DFT results

r2SCAN+rVV10 gives the reaction Si-O + H2 → Si-H + H-O of one molecule with one Si-O bond in a-Al2SiO5 (one bond chosen as representative, 1.61 Å long, coordination 4 O at the attacked Si and 2 Si at the leaving O, angle at that O 144°) (remark: a learned potential made the glass) a ZPE correction to the energy of the reactant complex (relative to the isolated molecule and pristine glass) of 0.09 eV and a zero-point energy correction to the reaction energy (relative to the free gas and the empty glass) of 0.27 eV.
rev-vdW-DF2//r2SCAN+rVV10 predicts that the etch step *TiCl2 + *O + HF(g) + H2O(g) → *TiCl2-F + *O-H + H2O(g), where F is shared with Ti (HF splitting its H-F bond over TiCl2 and O, with H2O as the proton's relay) on surface-chlorinated rutile-type TiO2(110) with Cl areal densities of 2.6 nm⁻² (terminal) and 2.6 nm⁻² (bridging) (site with one Ti initially coordinated to four O (1.83, 1.84, 1.96, 2.01 Å) and two Cl (2.47, 2.50 Å), 1.15 nm² surface cell) (remark: not checked against measurements; includes the strain of a crowded layer; sensitive to the slab's thickness) has an E_coads of both molecules before reaction (negative if bound) of -1.93 eV.
RPBE at r2SCAN's lattice predicts that B replacing Ga complexed with Cd replacing Ga in GaN (charge state -1, C1 symmetry) has a d_min(B–N) at the defect of 1.575 angstrom.
LAK on r2SCAN geometries predicts that a Ga atom (bonded to 4 O; 3.87 Å from the defect) at an O vacancy holding one H (charge +1; as H on metal; the missing O was bonded to 1 Ga and 2 Zn; nearest metals Zn at 1.6 Å, Zn at 1.9 Å, Ga at 2.8 Å, Ga at 3.2 Å and Ga at 3.4 Å) in Ga-Zn-O in the amorphous phase (Ga:Zn at. ratio 1:1) (remark: such values missed their lab check; a learned potential made the glass; includes a lasting rearrangement of the glass) has a C_Q (e²qQ/h) of ⁷¹Ga of 12.7 MHz.
r2SCAN+rVV10//rev-vdW-DF2 gives Cl* on Al/Rh-terminated RhAl(110) bearing 6.9 Cl* per nm² (lateral cell area: 1.01 nm²) (remark: the same calculation in rev-vdW-DF2 missed its lab check on clean surfaces) a ΔE_ads (negative for stable adsorption) of -3.11 eV and a ΔE_ads relative to the clean surface (positive = weaker adsorption) of 0.58 eV.
vdW-DF2 predicts that isopropyl alcohol (IPA) on a clean Ni(111) surface (undissociated, 1.20 molecules/nm²) (remark: the same calculation in r2SCAN+rVV10 missed its lab check) has a binding energy to the surface (negative if bound) of -0.55 eV.
HISS gives substitutional F on the O site in amorphous In-Ga-O (In:Ga = 1:2) (on O site, pre-defect bond distances to Ga/In/In = 1.82/2.10/2.21 Å) (remark: a learned potential made the glass; not checked against measurements; one site in one model) a Fermi level, counted upwards from the conduction band minimum, at which the ion takes two electrons and parts into a neutral O vacancy and a distant ion (charge +1) of 0.12 eV.
transition-state theory on r2SCAN+rVV10 predicts that an individual Fe atom on the (0001) surface of Os (remark: this method missed its lab check on barriers) has a surface-diffusion hop rate per path, lowest-barrier direction, 25 °C of 3.8e+07 s⁻¹, a surface-diffusion hop rate per path, lowest-barrier direction, 100 °C of 3.6e+08 s⁻¹, a surface-diffusion hop rate per path, lowest-barrier direction, 250 °C of 4.8e+09 s⁻¹ and a surface-diffusion hop rate per path, lowest-barrier direction, 400 °C of 2e+10 s⁻¹.
r²SCAN gives an O atom (bonded to 4 Zn; 3.06 Å from the defect) at an O vacancy holding one H (charge +1; as H on metal; the missing O was bonded to 1 In and 3 Zn; nearest metals In at 2.0 Å, Zn at 2.1 Å, Zn at 2.3 Å, Zn at 3.1 Å and Zn at 3.2 Å) in In-Zn-O in the amorphous phase (In:Zn at. ratio 1:5) (remark: not checked against measurements; a learned potential made the glass; without the cell's charged background, about 0.2 eV higher per unit of positive charge; with the core hole its sign may differ) an initial-state O 1s binding energy relative to the average for oxygen in the defect-free film of 0.17 eV and an initial-state O 1s core-level binding energy shift relative to the same atom in the defect-free structure of 0.13 eV.
RPBE//rev-vdW-DF2 predicts that the reaction Ni(tmeda)Cl2* → Ni(CH3N(CH3)CH2CHN(CH3)CH3)Cl2* + H* on Al/Ni-terminated NiAl(110) precovered with 5.5 C2H5 per nm² (1.64 nm² cell, tmeda: tetramethylethylenediamine) (remark: the layer has a lower arrangement that the search missed; the layer rearranges into a higher form than its reference, and a lower one may exist; the search may have missed a lower arrangement of the layer; the barrier may be too low, as DFT didn't follow the whole path; only an estimate, as no saddle converged; may be bound too weakly, as this method favours another spin) has an Ea,app (from the gas-phase reactant) of 4.10 eV and a change in transition-state energy from the clean surface, with both energies relative to the gas of 1.55 eV.
r²SCAN predicts that Si-site B at an a-type TED in SiC in P6_3mc, no. 186 (4H crystal, dislocation running along [0001], b = 1/3⟨11-20⟩, plane of glide (1-100), energetically preferred core of those found, line coverage of one defect per 10.1 Å) has a shortest bond length of B at the dislocation core in the -1 charge state of 1.51 angstrom, a net atomic charge of B at the dislocation core from Löwdin population analysis, charge state -1 of 0.08 e, a separation between the most favourable binding site and the centre of the dislocation core in charge state -1 of 2.5 angstrom and a ΔV/V (Voronoi) of its most favorable site in the clean core (q = -1) of 14.7 %.
r²SCAN predicts that one boron atom introduced into the amorphous WN structure (in one cell, at the highest saddle of the easiest endless path, with nearby atoms N 1.48, N 1.50, W 2.14, W 2.31, W 2.60 Å away, without zero-point energy) (remark: not checked against measurements; a most stable site has a host atom moved to another place, and a lower one may have been missed; for H in metallic glasses such barriers are mostly above the measured ones; a learned potential made the glass) has a diffusion activation energy of 2.76 eV.
optB88-vdW//rev-vdW-DF2 predicts that NH2NH adsorbed at Ru(0001) with 3.1 nm⁻² of pre-adsorbed Me-amd (1.59 nm² cell, Me-amd: N,N'-dimethylacetamidinate) (remark: the same calculation in rev-vdW-DF2 missed its lab check on clean surfaces; the clean surface's cell may differ in width) has a ΔE_ads relative to the clean surface (positive = weaker adsorption) of 0.85 eV.
PBEsol on HSE06 geometries predicts that Cu on Ge's site in rutile GeO2 in P42/mnm (charge -2, spin 1/2, about C2h symmetry, nucleus: O with 2 Ge at 1.79 Å and 1 Cu at 2.05 Å, 2.05 Å from the atom with the most spin, mean of 2 alike) has an isotropic ¹⁷O hyperfine constant A_iso of 11.3 MHz, an axial component of the ¹⁷O hyperfine tensor, (A∥ − A_iso)/2 of -4.13 MHz, a ¹⁷O CQ of 7.08 MHz and a ∫(ρ↑ − ρ↓) dV over the atom's Voronoi cell of 0.015 electrons.
r2SCAN+rVV10 predicts that calcium- and tin-codoped wurtzite GaN, with 8.33% and 8.33% of cation sites occupied, respectively (zero pressure, one Ga40Ca4Sn4N48 SQS) has a mean bond length at Ca sites of 2.256 angstrom.
rev-vdW-DF2 gives TiCp2 adsorbed on Si-terminated C49-TiSi2(021) (axes a < c < b) (remark: the surface itself rearranges) a Bader charge on the adsorbate (net) of 0.48 e, an adsorption-induced work function shift Δφ for a surface area of 1.9 nm² per adsorbate of -0.84 eV and a highest harmonic wavenumber of the adsorbate of 3161 cm⁻¹.
PBEsol on HSE06 geometries gives Ni replacing Al in AlN (charge 0, spin 3/2, about C3v symmetry, nucleus: Al with 4 N at 1.88 to 1.90 Å, 3.08 Å from the atom with the most spin, mean of 3 alike) (remark: the isotropic part lacks core polarization) an isotropic ²⁷Al HFCC of 0.68 MHz and a b(²⁷Al) = (A∥ − A_iso)/2 of 0.68 MHz.
PBEsol on HSE06 geometries predicts that antisite B on the N sublattice in cubic BN (defect charge 0, total spin 1, approximate point group Cs) (remark: the ground state is unsure) has a total net spin on boron atoms of 1.45 electrons and a total net spin on nitrogen atoms of 0.55 electrons.
LC-ωPBE-D3(BJ)/SMD//B3LYP-D4 gives the In(OH)2(H2O)-OIn(OH)2(H2O) + HF2⁻ + NH4⁺ reaction (aqueous, In-O cleavage, In2O3 cluster model) (3 additional explicit water molecules, 1 M preassociated etchant, incoming ligand binds to the metal first) (remark: this method missed its lab check; the change with temperature is unreliable; the metal has fewer neighbors than in many solids, so may react far more easily than its film; the metal may hold too few waters; ωB97M-V's barriers on metals are below measured ones; forms with a further bridge, which can be much lower, were left out) a log10 of the Eyring rate constant per bond (s⁻¹) at 80 °C and 1 M preassociated etchant of 4.6.
harmonic transition-state theory on rev-vdW-DF2 gives the reaction Ru(chd)(CO)3* → Ru(cyclo[CH2CHCHCHCHCH])(CO)3* + H* on Al-terminated RuAl(100) precovered with 1.9 CH3CH(CH2)CH3 per nm² (1.61 nm² cell, chd: 1,3-cyclohexadiene) (remark: this method missed its lab check on clean surfaces' barriers; any barrier to entering the layer is left out; may be too fast, as any rise to the separated fragments isn't counted) a log10 of the reactive sticking probability at 300 °C, assuming no blocking by the layer of -2.2.
PBE0-D3(BJ)/SMD//B3LYP-D4 predicts that the aqueous cleavage of the Si-O bond of Si(OH)3-OH by F⁻ (2 further explicit waters, etchant at 1 mol/L, associative path) (remark: this method missed its lab check) has a reactant-complex free energy at 25 °C, referenced to the free reactants of -6.4 kJ mol⁻¹, a ΔG of TS1 for Si-F bond formation at 25 °C with respect to the separate reactants of 25.9 kJ mol⁻¹, a Gibbs free energy of the intermediate (adduct) relative to the separated reactants at 25 °C of 17.3 kJ mol⁻¹, a relative Gibbs energy of TS2 (Si-O cleavage and H transfer, 25 °C, separated reactants = 0) of 60.7 kJ mol⁻¹ and a ΔGPC relative to isolated reactants (T = 25 °C) of 8.5 kJ mol⁻¹.
r2SCAN on HSE06 geometries predicts that Cl replacing O complexed with Si replacing Zr in monoclinic ZrO2 in P2_1/c, no. 14 (charge 0, spin 1/2, on the O site with 3 Zr at a mean 2.09 Å, about C1 symmetry, nucleus: Zr with 6 O at 2.11 to 2.30 Å and 1 Cl at 2.54 Å, with the most spin) (remark: this charge is never the stable one) has a ∫(ρ↑ − ρ↓) dV over the atom's Voronoi cell of 0.313 electrons.
ωB97M-V//ωB97X-D3(BJ) predicts that the exchange reaction GeCl2(CH3)2(g) + Al(CH3)3(g) → GeCl(CH3)3(g) + Al(CH3)2Cl(g) (remark: not checked against measurements) has an activation enthalpy ΔH‡ at 298 K for the singlet pathway from isolated reactants of 57.0 kJ mol⁻¹.
rev-vdW-DF2 gives the band of the Si-H stretch of SiH bonded to Ge and two Si (one mode per cell) at the reacting site after the step SiH2Cl2(g) → SiH2Cl* + Cl* (at two bonded surface atoms (bare Si and bare Ge)) on otherwise H-covered Si(110) (1.3 nm² cell) (remark: not checked against measurements; the product may have lower forms) an out-of-plane IR intensity per cell of 4.3 km/mol.